Calculated properties

| Formula | Symmetry | Theory | Result |
|---|---|---|---|
| rhombohedral zinc chromium tin oxide ZnCr₂SnO₆ | R3 | r²SCAN+U and HSE06 | elastic tensor component C11 358 GPa; elastic tensor component C12 164 GPa; elastic tensor component C13 137 GPa; elastic tensor component C33 285 GPa; elastic tensor component C44 99.3 GPa; elastic tensor component C14 1.5 GPa |
| CoMnSe2 | P-4m2 | r²SCAN+U+rVV10 and HSE06 | elastic tensor component C11 63.4 GPa; elastic tensor component C12 30.1 GPa; elastic tensor component C13 19.7 GPa; elastic tensor component C33 19.5 GPa; elastic tensor component C44 16.0 GPa; elastic tensor component C66 30.1 GPa |